First-principles data

RhPCl2 (P3m1, No. 156) was studied in vdW-DF2 (remark: doubtful), where its hole mass (harmonic mean over directions) equals 1.453 m_e.

Within PBEsol, Ca2BiF (P4/nmm, No. 129) is found to have a hole mass (harmonic mean over directions) of 0.310 m_e, a shear modulus (Hill average) of 26.77 GPa, a Young's modulus (Hill average) of 67.52 GPa, an elastic constant C11 of 80.28 GPa and an elastic constant C12 of 35.11 GPa.

Within WC, CaZrO3 (R3c, No. 161) is found to have a hole mass (harmonic mean over directions) of 2.146 m_e.

Within optB88-vdW, a sheet of PdSeO3 (C2/m) (3 layers) is found to have a hole mass (harmonic mean over directions) of 1.938 m_e.

Within r²SCAN, Rb4HfTe4 (I-42m) (remark: doubtful) is found to have a hole mass (harmonic mean over directions) of 3.299 m_e.

Within PBEsol, TlCdAsBr6 (P312, No. 149) is found to have a hole mass (harmonic mean over directions) of 1.574 m_e, a shear modulus (Hill average) of 6.32 GPa, a Young's modulus (Hill average) of 16.91 GPa, an elastic constant C11 of 33.55 GPa and an elastic constant C12 of 18.23 GPa.

Ca2MoN3 (P-1) was studied in r²SCAN (remark: doubtful), where its hole mass (harmonic mean over directions) equals 1.482 m_e.

GaAlTe3 (Cc, No. 9) was studied in PBEsol, where its hole mass (harmonic mean over directions) equals 0.257 m_e, its shear modulus (Hill average) equals 17.31 GPa, its Young's modulus (Hill average) equals 43.10 GPa, its Poisson's ratio (Hill average) equals 0.245 and its longitudinal speed of sound in a polycrystal equals 3.144 km/s.

PbGe3O8 (P2) was studied in r²SCAN (remark: doubtful), where its hole mass (harmonic mean over directions) equals 2.429 m_e.

LiFeSn2O6 (R3, No. 146) was studied in SCAN, where its hole mass (harmonic mean over directions) equals 1.962 m_e and its largest spin moment on one atom equals 4.107 μB.

A two-dimensional crystal of Y2CBr2 (R-3m, No. 166) (2-layer) was studied in optB88-vdW (remark: doubtful), where its hole mass (harmonic mean over directions) equals 0.731 m_e.

Y2ScH3I6 (Cm, No. 8) was studied in rVV10, where its hole mass (harmonic mean over directions) equals 1.647 m_e, its shear modulus (Hill average) equals 16.25 GPa, its Young's modulus (Hill average) equals 41.22 GPa, its highest zone-centre vibration of the computed cell equals 941.2 cm⁻¹, its energy of mixing from ScHI2 and YHI2 in the R3m structure equals 6.354 meV/atom and its Poisson's ratio (Hill average) equals 0.269.